{"formula": "Dy2RhAg intermetallic", "sg": "Fm-3m", "xc": "r2SCAN meta-GGA", "remark": "4f moments left out", "magnetic moment [μ_B/atom]": 0.00}
{"formula": "CdBe4Te5 (cadmium beryllium telluride)", "sg": "I-4", "xc": "r2SCAN+rVV10", "calculated density [g cm⁻³]": 5.32, "energy relative to competing phases [meV/atom]": 23, "cohesive energy [eV atom⁻¹]": 3.38}
{"formula": "Rb2In2TeS3", "sg": "C2/c", "xc": "r2SCAN+rVV10", "ΔE_f [eV atom⁻¹]": -1.08}
{"formula": "Ba3Zn7O10 (barium zinc oxide)", "sg": "Cmc2_1", "xc": "r2SCAN meta-GGA", "ΔE_f [eV atom⁻¹]": -1.98}
{"formula": "MgZn3N2I2", "sg": "Pbca", "xc": "r2SCAN+rVV10", "compression modulus [GPa]": 51}
{"formula": "RhPdIn2", "sg": "Fm-3m", "xc": "r2SCAN+rVV10", "calculated density [g cm⁻³]": 10.90, "energy relative to competing phases [meV/atom]": 28, "cohesive energy [eV atom⁻¹]": 4.42, "DOS at the Fermi level [per eV per atom]": 0.48}
{"formula": "PdHgAs (palladium mercury arsenide)", "sg": "I4/mmm", "case": "(0 0 1) surface", "xc": "DFT (PBEsol)", "E_surf [J/m²]": 0.63}
{"formula": "Er2Hg3Ga", "sg": "P3m1", "xc": "r2SCAN meta-GGA", "ρ(300 K) for 8 nm × 8 nm wire from r2SCAN [uOhm cm]": 95.5}